Relaxed structures from a DFT study of AlH(CH3)2 adsorbed on Al-terminated RuAl(100) precovered with 1.9 chd per nm²

They can include metastable forms and reference structures, such as a clean host or a free molecule. Learned potentials proposed many of the starting structures, and made any amorphous part.

A slab (Al73C20H31Ru54), relaxed in rev-vdW-DF2 with the first 72 atoms held:
178
Lattice="12.6974 0 0 0 12.6974 0 0 0 27.5" pbc="T T F"
Al 0 0 6
Al 4.233 0 6
Al 8.465 0 6
Al 2.116 2.116 6
Al 6.349 2.116 6
Al 10.581 2.116 6
Al 0 4.233 6
Al 4.233 4.233 6
Al 8.465 4.233 6
Al 2.116 6.349 6
Al 6.349 6.349 6
Al 10.581 6.349 6
Al 0 8.465 6
Al 4.233 8.465 6
Al 8.465 8.465 6
Al 2.116 10.581 6
Al 6.349 10.581 6
Al 10.581 10.581 6
Ru 2.116 0 7.496
Ru 6.349 0 7.496
Ru 10.581 0 7.496
Ru 0 2.116 7.496
Ru 4.233 2.116 7.496
Ru 8.465 2.116 7.496
Ru 2.116 4.233 7.496
Ru 6.349 4.233 7.496
Ru 10.581 4.233 7.496
Ru 0 6.349 7.496
Ru 4.233 6.349 7.496
Ru 8.465 6.349 7.496
Ru 2.116 8.465 7.496
Ru 6.349 8.465 7.496
Ru 10.581 8.465 7.496
Ru 0 10.581 7.496
Ru 4.233 10.581 7.496
Ru 8.465 10.581 7.496
Al 0 0 8.993
Al 4.233 0 8.993
Al 8.465 0 8.993
Al 2.116 2.116 8.993
Al 6.349 2.116 8.993
Al 10.581 2.116 8.993
Al 0 4.233 8.993
Al 4.233 4.233 8.993
Al 8.465 4.233 8.993
Al 2.116 6.349 8.993
Al 6.349 6.349 8.993
Al 10.581 6.349 8.993
Al 0 8.465 8.993
Al 4.233 8.465 8.993
Al 8.465 8.465 8.993
Al 2.116 10.581 8.993
Al 6.349 10.581 8.993
Al 10.581 10.581 8.993
Ru 2.116 0 10.489
Ru 6.349 0 10.489
Ru 10.581 0 10.489
Ru 0 2.116 10.489
Ru 4.233 2.116 10.489
Ru 8.465 2.116 10.489
Ru 2.116 4.233 10.489
Ru 6.349 4.233 10.489
Ru 10.581 4.233 10.489
Ru 0 6.349 10.489
Ru 4.233 6.349 10.489
Ru 8.465 6.349 10.489
Ru 2.116 8.465 10.489
Ru 6.349 8.465 10.489
Ru 10.581 8.465 10.489
Ru 0 10.581 10.489
Ru 4.233 10.581 10.489
Ru 8.465 10.581 10.489
Al 4.226 8.462 11.945
Al 2.137 10.584 11.946
Al 4.248 0.005 11.962
Al 12.693 0.008 11.964
Al 2.104 2.143 11.979
Al 6.339 2.115 11.961
Al 10.598 2.115 11.953
Al 0.023 4.233 11.994
Al 4.218 4.233 11.989
Al 8.451 4.243 11.962
Al 2.117 6.314 11.995
Al 6.354 6.345 11.97
Al 10.579 6.35 11.967
Al 8.487 8.465 11.983
Al 12.684 8.452 11.963
Al 6.349 10.589 11.967
Al 10.559 10.579 11.954
Al 8.464 12.695 11.974
Ru 6.365 8.469 13.449
Ru 0.008 10.581 13.444
Ru 10.586 0.014 13.499
Ru 4.23 2.133 13.503
Ru 8.478 2.119 13.451
Ru 12.674 2.066 13.55
Ru 10.531 4.215 13.494
Ru 4.258 6.333 13.507
Ru 8.442 6.321 13.549
Ru 0.008 6.391 13.545
Ru 2.085 8.487 13.464
Ru 10.597 8.462 13.527
Ru 4.256 10.589 13.524
Ru 8.426 10.622 13.531
Ru 2.099 12.661 13.489
Ru 6.382 4.281 13.554
Ru 6.387 12.646 13.565
Ru 2.128 4.242 13.806
Al 4.241 0.008 14.749
Al 6.371 2.104 14.702
Al 12.583 4.227 14.74
Al 4.23 8.462 14.689
Al 10.568 10.595 14.702
Al 2.1 2 14.764
Al 10.57 6.34 14.76
Al 8.459 8.484 14.835
Al 2.114 10.554 14.835
Al 10.549 2.094 14.868
Al 4.359 4.244 14.903
Al 2.144 6.519 14.866
Al 8.492 0.084 15.027
Al 8.446 4.156 15.008
Al 6.348 6.457 15
Al -0.001 8.563 15.019
Al 6.349 10.482 15.049
Al 12.688 12.588 14.992
Al 2.239 4.474 16.446
H 2.175 6.223 16.596
H 6.544 2.637 16.656
H 4.446 7.944 16.68
H 10.837 11.076 16.69
H 5.196 4.333 16.937
C 8.802 0.582 17.04
C 0.372 8.993 17.029
C 9.971 1.504 17.103
C 8.514 3.544 17.076
C 6.435 7.059 17.068
C 7.878 9.111 17.097
C 1.56 9.882 17.079
C 6.695 10.013 17.051
C 1.425 11.256 17.145
C 0.137 11.95 17.051
C 9.805 2.875 17.19
C 4.141 4.202 17.236
C 7.726 7.739 17.173
H 2.552 9.45 17.246
H 10.97 1.102 17.295
H 8.618 7.122 17.329
H 8.874 9.532 17.276
H 2.324 11.863 17.304
H 10.692 3.494 17.356
C 7.324 2.659 17.47
C 5.235 7.925 17.486
H 0.641 8.009 17.453
H 6.972 10.984 17.498
C 11.635 11.089 17.487
H 9.08 12.317 17.505
H 0.186 0.201 17.613
H 8.52 4.503 17.62
H 6.464 6.103 17.614
H 4.089 3.206 17.707
H 6.731 0.602 17.771
H 0.857 2.725 17.836
H 12.695 4.278 17.782
H 11.027 9.034 17.825
H 4.65 9.986 17.841
C 7.651 1.208 17.852
C 0.999 3.819 17.856
C 5.567 9.373 17.886
C 11.952 9.635 17.873
H 4.013 4.969 18.022
H 6.761 3.132 18.293
H 4.686 7.436 18.311
H 11.104 11.579 18.322
H 1.395 4.088 18.85
H 7.937 1.2 18.921
H 5.881 9.361 18.947
H 12.268 9.632 18.934

A slab (Al73C20H31Ru54), relaxed in rev-vdW-DF2 with the first 72 atoms held:
178
Lattice="12.6974 0 0 0 12.6974 0 0 0 27.5" pbc="T T F"
Al 0 0 6
Al 4.233 0 6
Al 8.465 0 6
Al 2.116 2.116 6
Al 6.349 2.116 6
Al 10.581 2.116 6
Al 0 4.233 6
Al 4.233 4.233 6
Al 8.465 4.233 6
Al 2.116 6.349 6
Al 6.349 6.349 6
Al 10.581 6.349 6
Al 0 8.465 6
Al 4.233 8.465 6
Al 8.465 8.465 6
Al 2.116 10.581 6
Al 6.349 10.581 6
Al 10.581 10.581 6
Ru 2.116 0 7.496
Ru 6.349 0 7.496
Ru 10.581 0 7.496
Ru 0 2.116 7.496
Ru 4.233 2.116 7.496
Ru 8.465 2.116 7.496
Ru 2.116 4.233 7.496
Ru 6.349 4.233 7.496
Ru 10.581 4.233 7.496
Ru 0 6.349 7.496
Ru 4.233 6.349 7.496
Ru 8.465 6.349 7.496
Ru 2.116 8.465 7.496
Ru 6.349 8.465 7.496
Ru 10.581 8.465 7.496
Ru 0 10.581 7.496
Ru 4.233 10.581 7.496
Ru 8.465 10.581 7.496
Al 0 0 8.993
Al 4.233 0 8.993
Al 8.465 0 8.993
Al 2.116 2.116 8.993
Al 6.349 2.116 8.993
Al 10.581 2.116 8.993
Al 0 4.233 8.993
Al 4.233 4.233 8.993
Al 8.465 4.233 8.993
Al 2.116 6.349 8.993
Al 6.349 6.349 8.993
Al 10.581 6.349 8.993
Al 0 8.465 8.993
Al 4.233 8.465 8.993
Al 8.465 8.465 8.993
Al 2.116 10.581 8.993
Al 6.349 10.581 8.993
Al 10.581 10.581 8.993
Ru 2.116 0 10.489
Ru 6.349 0 10.489
Ru 10.581 0 10.489
Ru 0 2.116 10.489
Ru 4.233 2.116 10.489
Ru 8.465 2.116 10.489
Ru 2.116 4.233 10.489
Ru 6.349 4.233 10.489
Ru 10.581 4.233 10.489
Ru 0 6.349 10.489
Ru 4.233 6.349 10.489
Ru 8.465 6.349 10.489
Ru 2.116 8.465 10.489
Ru 6.349 8.465 10.489
Ru 10.581 8.465 10.489
Ru 0 10.581 10.489
Ru 4.233 10.581 10.489
Ru 8.465 10.581 10.489
Al 4.226 8.461 11.945
Al 2.135 10.584 11.946
Al 4.244 0.005 11.961
Al 12.691 0.007 11.965
Al 2.106 2.142 11.979
Al 6.339 2.118 11.962
Al 10.598 2.114 11.952
Al 0.025 4.233 11.991
Al 4.223 4.233 11.992
Al 8.448 4.243 11.961
Al 2.119 6.314 11.996
Al 6.354 6.342 11.973
Al 10.578 6.356 11.964
Al 8.486 8.463 11.984
Al 12.684 8.454 11.963
Al 6.348 10.586 11.966
Al 10.559 10.582 11.956
Al 8.466 12.694 11.974
Ru 8.479 2.123 13.449
Ru 6.364 8.469 13.45
Ru 0.006 10.582 13.447
Ru 10.585 0.021 13.511
Ru 4.231 2.132 13.503
Ru 12.676 2.066 13.547
Ru 10.531 4.223 13.475
Ru 4.26 6.331 13.51
Ru 0.01 6.393 13.543
Ru 2.085 8.488 13.465
Ru 10.595 8.466 13.527
Ru 4.253 10.588 13.522
Ru 8.425 10.618 13.532
Ru 2.095 12.662 13.493
Ru 6.392 4.28 13.574
Ru 8.441 6.315 13.553
Ru 6.383 12.646 13.551
Ru 2.129 4.243 13.807
Al 4.241 0.008 14.746
Al 6.374 2.106 14.703
Al 12.581 4.231 14.731
Al 4.23 8.462 14.69
Al 10.567 10.597 14.705
Al 2.101 2.001 14.766
Al 10.571 6.343 14.755
Al 8.458 8.479 14.837
Al 2.111 10.554 14.839
Al 10.552 2.119 14.857
Al 4.359 4.24 14.905
Al 2.147 6.519 14.867
Al 8.486 0.083 14.995
Al 6.348 6.46 15.009
Al 12.694 8.562 15.017
Al 6.344 10.487 15.045
Al 12.681 12.589 14.998
Al 8.461 4.15 15.052
Al 2.241 4.476 16.45
H 2.193 6.226 16.596
H 6.599 1.64 16.686
H 4.438 7.935 16.68
H 10.797 11.079 16.701
H 5.205 4.192 16.9
C 0.355 8.991 17.027
C 8.584 0.722 17.059
C 10.016 2.787 17.087
C 8.833 3.687 17.063
C 6.437 7.072 17.07
C 7.861 9.138 17.107
C 1.538 9.887 17.085
C 6.671 10.028 17.053
C 0.104 11.948 17.062
C 9.868 1.414 17.152
C 4.147 4.161 17.224
C 7.723 7.765 17.177
C 1.395 11.26 17.158
H 10.767 0.811 17.295
H 11.014 3.199 17.261
H 8.619 7.155 17.337
H 2.531 9.459 17.256
H 8.853 9.57 17.282
H 2.29 11.871 17.32
C 7.388 1.586 17.49
H 9.112 4.658 17.514
C 5.227 7.927 17.485
H 0.627 8.008 17.453
H 6.93 11.005 17.5
C 11.603 11.08 17.492
H 0.146 0.2 17.622
H 6.475 6.117 17.619
H 8.623 12.462 17.603
H 4.03 3.177 17.71
H 11.002 9.017 17.8
H 4.62 9.983 17.827
H 0.796 2.784 17.855
C 7.739 3.019 17.925
C 1.009 3.866 17.885
H 0.041 4.394 17.857
C 5.543 9.379 17.881
C 11.923 9.622 17.865
H 6.822 3.627 17.955
H 4.096 4.947 17.998
H 6.832 1.081 18.3
H 4.684 7.434 18.311
H 11.077 11.555 18.339
H 1.459 4.09 18.868
H 5.849 9.376 18.945
H 12.228 9.61 18.929
H 8.107 2.967 18.968

A slab (Al73C20H31Ru54), relaxed in rev-vdW-DF2 with the first 72 atoms held:
178
Lattice="12.6974 0 0 0 12.6974 0 0 0 27.5" pbc="T T F"
Al 0 0 6
Al 4.233 0 6
Al 8.465 0 6
Al 2.116 2.116 6
Al 6.349 2.116 6
Al 10.581 2.116 6
Al 0 4.233 6
Al 4.233 4.233 6
Al 8.465 4.233 6
Al 2.116 6.349 6
Al 6.349 6.349 6
Al 10.581 6.349 6
Al 0 8.465 6
Al 4.233 8.465 6
Al 8.465 8.465 6
Al 2.116 10.581 6
Al 6.349 10.581 6
Al 10.581 10.581 6
Ru 2.116 0 7.496
Ru 6.349 0 7.496
Ru 10.581 0 7.496
Ru 0 2.116 7.496
Ru 4.233 2.116 7.496
Ru 8.465 2.116 7.496
Ru 2.116 4.233 7.496
Ru 6.349 4.233 7.496
Ru 10.581 4.233 7.496
Ru 0 6.349 7.496
Ru 4.233 6.349 7.496
Ru 8.465 6.349 7.496
Ru 2.116 8.465 7.496
Ru 6.349 8.465 7.496
Ru 10.581 8.465 7.496
Ru 0 10.581 7.496
Ru 4.233 10.581 7.496
Ru 8.465 10.581 7.496
Al 0 0 8.993
Al 4.233 0 8.993
Al 8.465 0 8.993
Al 2.116 2.116 8.993
Al 6.349 2.116 8.993
Al 10.581 2.116 8.993
Al 0 4.233 8.993
Al 4.233 4.233 8.993
Al 8.465 4.233 8.993
Al 2.116 6.349 8.993
Al 6.349 6.349 8.993
Al 10.581 6.349 8.993
Al 0 8.465 8.993
Al 4.233 8.465 8.993
Al 8.465 8.465 8.993
Al 2.116 10.581 8.993
Al 6.349 10.581 8.993
Al 10.581 10.581 8.993
Ru 2.116 0 10.489
Ru 6.349 0 10.489
Ru 10.581 0 10.489
Ru 0 2.116 10.489
Ru 4.233 2.116 10.489
Ru 8.465 2.116 10.489
Ru 2.116 4.233 10.489
Ru 6.349 4.233 10.489
Ru 10.581 4.233 10.489
Ru 0 6.349 10.489
Ru 4.233 6.349 10.489
Ru 8.465 6.349 10.489
Ru 2.116 8.465 10.489
Ru 6.349 8.465 10.489
Ru 10.581 8.465 10.489
Ru 0 10.581 10.489
Ru 4.233 10.581 10.489
Ru 8.465 10.581 10.489
Al 8.458 0.019 11.94
Al 4.235 4.233 11.944
Al 2.114 6.336 11.948
Al 4.242 8.481 11.948
Al 12.68 8.472 11.948
Al 6.338 10.582 11.949
Al 0.022 0.011 11.97
Al 2.104 2.107 11.998
Al 6.366 2.123 11.969
Al 10.579 2.132 12.001
Al 12.683 4.22 11.969
Al 8.481 4.255 12.002
Al 6.379 6.336 11.973
Al 10.559 6.337 12.02
Al 8.468 8.43 11.973
Al 2.114 10.598 11.98
Al 10.594 10.57 11.964
Al 4.21 12.683 11.967
Ru 2.127 8.462 13.445
Ru 10.589 12.695 13.449
Ru 6.325 0.022 13.475
Ru 0.019 2.1 13.539
Ru 4.232 2.106 13.453
Ru 2.116 4.249 13.526
Ru 6.369 4.194 13.518
Ru 0.047 6.347 13.492
Ru 4.192 6.367 13.465
Ru 6.333 8.464 13.499
Ru 10.576 8.494 13.535
Ru 0.003 10.606 13.507
Ru 4.202 10.581 13.528
Ru 8.487 10.597 13.47
Ru 8.451 2.119 13.567
Ru 10.574 4.191 13.576
Ru 2.115 12.676 13.576
Ru 8.489 6.341 13.81
Al 8.455 0.004 14.713
Al 4.245 4.233 14.703
Al 6.238 6.325 14.732
Al 0.019 8.483 14.706
Al 6.344 10.602 14.71
Al 0.011 4.216 14.772
Al 4.204 8.467 14.846
Al 8.445 8.577 14.772
Al 4.233 0.011 14.86
Al 12.682 0.001 14.867
Al 8.459 4.127 14.938
Al 10.766 6.355 14.875
Al 10.586 2.008 15.028
Al 2.199 2.129 14.979
Al 6.257 2.085 15.014
Al 2.126 6.417 15.004
Al 2.096 10.494 14.996
Al 10.592 10.655 14.972
Al 8.732 6.27 16.457
H 10.478 6.374 16.601
H 3.753 4.061 16.652
H 0.166 8.942 16.688
H 8.627 12.126 16.657
C 10.89 1.505 17.044
C 5.774 1.755 17.027
H 8.195 3.374 16.969
C 2.462 6.867 17.014
C 10.62 11.239 17.043
C 4.831 0.599 17.096
C 12.063 0.593 17.096
C 2.826 2.098 17.063
C 3.629 7.783 17.096
C 2.167 9.821 17.069
C 3.465 0.797 17.194
C 3.465 9.153 17.18
C 11.905 11.92 17.166
H 0.361 1.001 17.289
C 8.534 4.38 17.286
H 4.629 7.372 17.279
H 0.099 11.31 17.316
H 5.223 12.293 17.304
H 4.349 9.775 17.358
H 2.822 12.625 17.362
H 6.729 1.448 17.491
H 11.168 2.471 17.506
C 3.724 3.273 17.457
H 2.741 5.897 17.458
H 8.284 8.667 17.528
C 0.975 8.933 17.474
C 9.422 12.105 17.458
H 1.87 2.127 17.608
H 10.636 10.269 17.567
H 0.386 6.865 17.729
H 2.185 10.754 17.655
H 8.835 1.459 17.829
C 5.166 2.915 17.846
H 5.785 3.823 17.772
H 9.502 4.212 17.785
C 1.302 7.474 17.828
C 8.085 7.61 17.786
C 9.755 0.854 17.865
H 6.997 7.529 17.952
H 7.788 4.652 18.054
H 3.257 3.838 18.284
H 0.441 9.389 18.326
H 8.871 11.615 18.281
H 8.587 7.426 18.752
H 10.068 0.833 18.927
H 5.162 2.623 18.914
H 1.581 7.448 18.899

A slab (Al73C20H31Ru54), relaxed in rev-vdW-DF2 with the first 72 atoms held:
178
Lattice="12.6974 0 0 0 12.6974 0 0 0 27.5" pbc="T T F"
Al 0 0 6
Al 4.233 0 6
Al 8.465 0 6
Al 2.116 2.116 6
Al 6.349 2.116 6
Al 10.581 2.116 6
Al 0 4.233 6
Al 4.233 4.233 6
Al 8.465 4.233 6
Al 2.116 6.349 6
Al 6.349 6.349 6
Al 10.581 6.349 6
Al 0 8.465 6
Al 4.233 8.465 6
Al 8.465 8.465 6
Al 2.116 10.581 6
Al 6.349 10.581 6
Al 10.581 10.581 6
Ru 2.116 0 7.496
Ru 6.349 0 7.496
Ru 10.581 0 7.496
Ru 0 2.116 7.496
Ru 4.233 2.116 7.496
Ru 8.465 2.116 7.496
Ru 2.116 4.233 7.496
Ru 6.349 4.233 7.496
Ru 10.581 4.233 7.496
Ru 0 6.349 7.496
Ru 4.233 6.349 7.496
Ru 8.465 6.349 7.496
Ru 2.116 8.465 7.496
Ru 6.349 8.465 7.496
Ru 10.581 8.465 7.496
Ru 0 10.581 7.496
Ru 4.233 10.581 7.496
Ru 8.465 10.581 7.496
Al 0 0 8.993
Al 4.233 0 8.993
Al 8.465 0 8.993
Al 2.116 2.116 8.993
Al 6.349 2.116 8.993
Al 10.581 2.116 8.993
Al 0 4.233 8.993
Al 4.233 4.233 8.993
Al 8.465 4.233 8.993
Al 2.116 6.349 8.993
Al 6.349 6.349 8.993
Al 10.581 6.349 8.993
Al 0 8.465 8.993
Al 4.233 8.465 8.993
Al 8.465 8.465 8.993
Al 2.116 10.581 8.993
Al 6.349 10.581 8.993
Al 10.581 10.581 8.993
Ru 2.116 0 10.489
Ru 6.349 0 10.489
Ru 10.581 0 10.489
Ru 0 2.116 10.489
Ru 4.233 2.116 10.489
Ru 8.465 2.116 10.489
Ru 2.116 4.233 10.489
Ru 6.349 4.233 10.489
Ru 10.581 4.233 10.489
Ru 0 6.349 10.489
Ru 4.233 6.349 10.489
Ru 8.465 6.349 10.489
Ru 2.116 8.465 10.489
Ru 6.349 8.465 10.489
Ru 10.581 8.465 10.489
Ru 0 10.581 10.489
Ru 4.233 10.581 10.489
Ru 8.465 10.581 10.489
Al 12.691 8.463 11.941
Al 6.338 10.58 11.944
Al 10.601 10.589 11.945
Al 4.227 12.691 11.95
Al 0.006 0.017 11.97
Al 8.47 0.015 11.958
Al 2.107 2.117 11.999
Al 6.366 2.118 11.959
Al 10.585 2.146 12.002
Al 4.216 4.245 11.96
Al 8.492 4.228 11.998
Al 12.678 4.217 11.996
Al 2.116 6.335 11.973
Al 6.348 6.346 11.965
Al 10.579 6.315 11.992
Al 4.253 8.45 11.961
Al 8.449 8.454 11.963
Al 2.106 10.602 11.97
Ru 2.128 8.47 13.443
Ru 8.475 10.587 13.446
Ru 6.386 0.027 13.493
Ru 4.242 2.123 13.452
Ru 6.311 4.202 13.493
Ru 0.018 6.332 13.499
Ru 4.204 6.344 13.53
Ru 8.468 6.39 13.541
Ru 6.364 8.463 13.527
Ru 10.548 8.495 13.456
Ru 0.018 10.592 13.523
Ru 4.202 10.56 13.472
Ru 10.558 12.665 13.494
Ru 0.055 2.129 13.571
Ru 8.424 2.066 13.58
Ru 2.131 4.25 13.555
Ru 2.118 12.685 13.564
Ru 10.587 4.25 13.798
Al 6.334 6.337 14.747
Al 12.693 8.464 14.68
Al 6.335 10.598 14.687
Al 4.261 12.682 14.701
Al 12.688 -0.001 14.778
Al 10.582 2.01 14.759
Al 8.35 4.227 14.759
Al 4.223 8.469 14.844
Al 10.577 10.554 14.844
Al 0.108 4.248 14.903
Al 4.217 4.216 14.875
Al 10.602 6.531 14.854
Al 2.248 2.109 15.041
Al 6.27 2.087 14.992
Al 2.099 6.449 14.983
Al 8.464 8.566 15.014
Al 2.127 10.503 15.017
Al 8.454 12.593 15.008
Al 10.641 4.511 16.452
H 10.595 6.261 16.577
H 4.832 0.119 16.676
H 0.176 8.016 16.658
H 6.556 11.055 16.682
C 2.785 2.423 17.042
H 0.817 4.379 16.996
C 8.841 9.012 17.016
C 2.49 10.025 17.014
C 5.726 2.107 17.072
C 3.714 3.591 17.108
C 2.143 7.084 17.065
C 3.647 9.087 17.078
C 10.01 9.933 17.077
C 8.538 11.962 17.071
C 5.082 3.403 17.207
C 3.451 7.722 17.181
C 9.837 11.303 17.175
C 12.47 4.255 17.335
H 3.321 4.586 17.342
H 4.651 9.479 17.275
H 11.009 9.525 17.266
H 10.72 11.931 17.341
H 5.72 4.278 17.376
H 4.322 7.079 17.353
H 9.134 8.036 17.444
C 4.841 0.917 17.472
H 1.837 2.702 17.526
H 8.222 4.138 17.504
C 0.966 7.988 17.462
H 2.798 10.989 17.458
C 7.354 11.071 17.48
H 8.541 0.225 17.612
H 6.707 2.091 17.569
H 2.123 6.138 17.626
H 2.768 0.365 17.786
H 12.43 3.263 17.816
C 9.268 3.893 17.76
H 6.794 8.998 17.797
C 1.338 9.43 17.849
H 0.44 10.07 17.79
C 3.398 1.268 17.855
H 9.311 2.799 17.898
C 7.703 9.622 17.856
H 12.366 5.028 18.118
H 5.31 0.374 18.311
H 0.402 7.523 18.29
H 6.812 11.537 18.32
H 9.466 4.366 18.738
H 3.404 1.564 18.922
H 1.642 9.419 18.913
H 8.011 9.621 18.92

A slab (Al73C20H31Ru54), relaxed in rev-vdW-DF2 with the first 72 atoms held:
178
Lattice="12.6974 0 0 0 12.6974 0 0 0 27.5" pbc="T T F"
Al 0 0 6
Al 4.233 0 6
Al 8.465 0 6
Al 2.116 2.116 6
Al 6.349 2.116 6
Al 10.581 2.116 6
Al 0 4.233 6
Al 4.233 4.233 6
Al 8.465 4.233 6
Al 2.116 6.349 6
Al 6.349 6.349 6
Al 10.581 6.349 6
Al 0 8.465 6
Al 4.233 8.465 6
Al 8.465 8.465 6
Al 2.116 10.581 6
Al 6.349 10.581 6
Al 10.581 10.581 6
Ru 2.116 0 7.496
Ru 6.349 0 7.496
Ru 10.581 0 7.496
Ru 0 2.116 7.496
Ru 4.233 2.116 7.496
Ru 8.465 2.116 7.496
Ru 2.116 4.233 7.496
Ru 6.349 4.233 7.496
Ru 10.581 4.233 7.496
Ru 0 6.349 7.496
Ru 4.233 6.349 7.496
Ru 8.465 6.349 7.496
Ru 2.116 8.465 7.496
Ru 6.349 8.465 7.496
Ru 10.581 8.465 7.496
Ru 0 10.581 7.496
Ru 4.233 10.581 7.496
Ru 8.465 10.581 7.496
Al 0 0 8.993
Al 4.233 0 8.993
Al 8.465 0 8.993
Al 2.116 2.116 8.993
Al 6.349 2.116 8.993
Al 10.581 2.116 8.993
Al 0 4.233 8.993
Al 4.233 4.233 8.993
Al 8.465 4.233 8.993
Al 2.116 6.349 8.993
Al 6.349 6.349 8.993
Al 10.581 6.349 8.993
Al 0 8.465 8.993
Al 4.233 8.465 8.993
Al 8.465 8.465 8.993
Al 2.116 10.581 8.993
Al 6.349 10.581 8.993
Al 10.581 10.581 8.993
Ru 2.116 0 10.489
Ru 6.349 0 10.489
Ru 10.581 0 10.489
Ru 0 2.116 10.489
Ru 4.233 2.116 10.489
Ru 8.465 2.116 10.489
Ru 2.116 4.233 10.489
Ru 6.349 4.233 10.489
Ru 10.581 4.233 10.489
Ru 0 6.349 10.489
Ru 4.233 6.349 10.489
Ru 8.465 6.349 10.489
Ru 2.116 8.465 10.489
Ru 6.349 8.465 10.489
Ru 10.581 8.465 10.489
Ru 0 10.581 10.489
Ru 4.233 10.581 10.489
Ru 8.465 10.581 10.489
Al 4.224 8.468 11.947
Al -0.001 0.01 11.974
Al 2.103 2.112 11.962
Al 6.342 2.115 11.963
Al 10.599 2.118 11.958
Al 4.246 4.231 11.957
Al 8.454 4.244 11.975
Al 12.695 4.231 11.974
Al 2.114 6.343 11.957
Al 6.36 6.341 11.972
Al 10.575 6.352 11.969
Al 8.484 8.463 11.989
Al 12.687 8.455 11.969
Al 2.136 10.586 11.963
Al 6.346 10.583 11.972
Al 10.561 10.579 11.958
Al 4.239 12.695 11.965
Al 8.465 12.696 11.976
Ru 10.586 0.014 13.508
Ru 4.226 2.119 13.499
Ru 8.471 2.124 13.459
Ru 2.121 4.228 13.522
Ru 10.555 4.227 13.501
Ru 4.262 6.341 13.501
Ru 2.086 8.474 13.493
Ru 6.36 8.463 13.462
Ru 10.597 8.463 13.536
Ru 0.008 10.58 13.453
Ru 4.251 10.582 13.531
Ru 8.425 10.618 13.536
Ru 2.093 12.683 13.526
Ru 12.691 2.075 13.577
Ru 6.377 4.276 13.58
Ru 8.437 6.32 13.56
Ru 0.003 6.388 13.558
Ru 6.382 12.645 13.561
Al 6.363 2.11 14.715
Al 12.676 4.235 14.742
Al 4.226 8.465 14.708
Al 10.567 10.594 14.711
Al 2.116 2.095 14.783
Al 10.552 2.114 14.82
Al 4.251 4.237 14.773
Al 10.56 6.342 14.768
Al 2.145 6.37 14.751
Al 8.456 8.482 14.849
Al 4.237 12.693 14.752
Al 2.108 10.564 14.852
Al 8.491 0.084 15.001
Al 8.462 4.162 15.03
Al 6.351 6.446 15.023
Al -0.001 8.563 15.032
Al 12.677 12.591 15.007
Al 6.348 10.483 15.055
H 6.522 1.474 16.666
H 4.43 7.956 16.675
H 10.784 11.046 16.697
C 0.372 9.005 17.03
C 8.556 0.733 17.073
C 9.904 2.857 17.142
H 10.9 3.32 17.14
C 8.707 3.715 17.063
C 6.413 7.057 17.079
C 7.865 9.103 17.11
C 1.544 9.923 17.083
C 6.684 10.011 17.057
C 0.075 11.957 17.067
H 10.741 0.888 17.238
C 9.814 1.466 17.163
C 7.706 7.733 17.193
C 1.373 11.293 17.167
H 2.542 9.516 17.276
H 8.86 9.52 17.301
H 2.255 11.921 17.335
H 8.594 7.113 17.361
C 7.316 1.549 17.462
H 8.923 4.694 17.527
C 5.215 7.929 17.487
H 0.662 8.028 17.461
H 6.96 10.98 17.51
C 11.589 11.07 17.491
H 0.096 0.212 17.622
H 6.597 3.588 17.642
H 6.43 6.098 17.621
H 8.62 12.482 17.631
C 7.539 3.037 17.809
H 11.027 8.999 17.829
H 4.637 9.992 17.845
C 5.551 9.374 17.889
C 11.937 9.622 17.876
H 6.804 1.06 18.309
H 4.655 7.44 18.304
H 11.05 11.544 18.33
H 7.742 3.102 18.895
H 12.253 9.629 18.936
H 12.266 2.035 18.959
H 5.863 9.359 18.95
H 10.973 5.017 19.232
Al 10.786 2.425 19.481
C 10.496 4.326 19.947
H 9.863 0.03 20.009
H 9.432 4.601 20.021
C 9.727 1.045 20.415
H 8.646 1.264 20.401
H 10.946 4.531 20.934
H 10.027 1.006 21.477
